With r2SCAN, we obtain for ordered LiTa2.5Nb0.5O8 [Pc, no. 7] an average distance from Nb to its 5 nearest neighbors of 1.956 Å and an average distance from Ta to its 5 nearest neighbors of 1.963 Å. Calculations on LiNb3O8 (lithium triniobate) [P21/c, no. 14] with r2SCAN yield an average distance from Nb to its 5 nearest neighbors of 1.961 Å. With PBEsol, we obtain for KNaNb2S6 [Cm] an average distance from Nb to its 5 nearest neighbors of 2.367 Å.